First-principles data

crystal & space group & case & method & result \\
\hline
Lu1 Pd2 Si2 & I4/mmm & - & WC & DOS within ~0.2 eV of E$_F$ 0.497 states/eV per atom \\
zinc blende SnGe & - & - & r2SCAN+SOC & DOS within ~0.2 eV of E$_F$ 0.017 states/eV per atom \\
Co1 Cu2 Pt1 & Pmmm & - & DFT (r2SCAN) & DOS within ~0.2 eV of E$_F$ 0.631 states/eV per atom; Fermi velocity averaged over the Fermi surface 3.801 10⁵ m/s; spin polarisation near the Fermi level -60.31 %; maximum atom-resolved spin moment 2.064 μB \\
C2 N3 Nb3 Ta2 & Amm2 & - & WC & DOS within ~0.2 eV of E$_F$ 0.494 states/eV per atom \\
Li2PtGa & F-43m & - & DFT (PBEsol) & DOS within ~0.2 eV of E$_F$ 0.338 states/eV per atom; Fermi velocity averaged over the Fermi surface 8.668 10⁵ m/s \\
Ag2 I3 & R$\bar{3}$c & at 8 GPa & r2SCAN+D3(BJ) & DOS within ~0.2 eV of E$_F$ 0.790 states/eV per atom \\
Pd1 Si6 Sr2 Zn1 & Cm & at 5 GPa & DFT (PBE) & DOS within ~0.2 eV of E$_F$ 0.230 states/eV per atom \\
NbTi3Si2Ge2 & Pmmm & - & DFT (r2SCAN) & DOS within ~0.2 eV of E$_F$ 0.547 states/eV per atom \\